At the r²SCAN level, orthorhombic AgNiY$_{2}$ (Amm2, no. 38) shows a volume of 22.4 Å³/atom.
According to r²SCAN, orthorhombic GaAgSeTe (I2$_{1}$2$_{1}$2$_{1}$, no. 24) (with the lattice vectors of AgAlSeTe) has a calculated band gap of 0.78 eV.
At the optPBE-vdW level, tetragonal AlPt$_{2}$MgSr (I-4m2, no. 119) shows a calculated band gap of 0.00 eV.
According to PET-OMat-S (machine-learned potential), tetragonal CuYOTe (P4/nmm, no. 129) (remark: without LO-TO splitting) has a highest zone-center phonon frequency of 480 cm-1.
According to r²SCAN, rhombohedral Hg$_{3}$MgSeTe$_{3}$ (R3m, no. 160) (+0.8% (0001) biaxial strain) has a calculated band gap of 0.00 eV.
According to optB88-vdW, trigonal Sr$_{2}$SI$_{2}$ (P-3m1, no. 164) has a lowest optical phonon at the zone centre (negative if imaginary) of 46.87 cm⁻¹.
At the PBEsol level, tetragonal Pd$_{2}$ZrCa (P4/mmm, no. 123) shows a lowest optical phonon at the zone centre (negative if imaginary) of 93.26 cm⁻¹.
When unstrained La2O3 (P-3m1) is measured, the band gap is 6.0 eV (approximate). According to r²SCAN0, A-type La$_{2}$O$_{3}$ (uniaxial [1-100] strain of +1.5%, laterally clamped) has a calculated band gap of 6.28 eV.